Calculated properties

| Crystal | Space group | Case | experiment | Functional | Remark | Calculated band-gap energy [eV] |
|---|---|---|---|---|---|---|
| MoSiN2 | I-42d, tetragonal | - | - | r²SCANh | - | 0.32 |
| Cs2AgLuCl6 | Fm-3m, cubic | - | - | DFT-HSE06 | - | 5.19 |
| CoBrCl | Pna21, orthorhombic | - | - | r²SCAN+U+rVV10 | - | 3.06 |
| Ra2AcBiO6 | C2/m, monoclinic | - | - | DFT-HSE06 | - | 3.37 |
| Rb2Pt3Te4 | Fmmm, orthorhombic | - | - | r²SCAN+rVV10 | - | 0.85 |
| Ge2Si7Cl | R-3m, rhombohedral | - | - | r²SCAN+rVV10 | - | 0.68 |
| beta-FeP4 | C2/c | - | FeP4 (monoclinic, P21/c): band gap = 0.32 eV (300 K, thermal gap, twice the resistivity activation energy, resistivity vs temperature) | DFT-PBE | - | 0.77 |
| ZrPdGe | Pnma, orthorhombic | - | - | DFT-r2SCAN | - | 0.00 |
| SrSb2 | P21/m | - | - | DFT-HSE06 | - | 0.00 |
| O4N3H9S2 | P1, triclinic | treated as non-magnetic | - | r²SCAN+D4 | - | 4.76 |
| TlBaInThTe5 | Cmc21 | - | - | DFT-HSE06 | - | 1.49 |
| Nd2SiO4S | P2/c, monoclinic | - | - | DFT-PBE | 4f levels left out | 2.46 |